Formula & Method & Remark & Result \\
\hline
amorphous Si$_{0.9}$Al$_{0.1}$O$_{1.95}$–1L WS$_2$ interface & r2SCAN with hybrid band edges & a learned potential made the glass; this method failed its lab check & conduction band offset (Si$_{0.9}$Al$_{0.1}$O$_{1.95}$ relative to WS$_2$) 2.832 eV; valence band offset (hole barrier) 4.398 eV \\
Rh in contact with CdSe(0001) & r2SCAN with HSE06 band edges & this method failed a lab check: a barrier's change between two contacts on one III–V crystal; this method failed a lab check: a barrier's change between two nitrides or other such compounds on Si or Ge & n-type Schottky barrier -0.15 eV; p-type Schottky barrier 1.57 eV \\
tetragonal InGaP$_2$(100) [zincblende (110)]/tetragonal InGaAs$_2$(112) [zincblende (110)] interface, coincidence cell 3 & r2SCAN+rVV10 & not checked against measurements & valence-band edge of InGaP$_2$ above that of InGaAs$_2$ -0.44 eV; conduction-band edge of InGaP$_2$ above that of InGaAs$_2$ 0.71 eV \\
BaSi on AlAs(110) & r2SCAN with HSE06 band edges & this method failed its lab check & n-type Schottky barrier 0.85 eV; p-type Schottky barrier 1.14 eV \\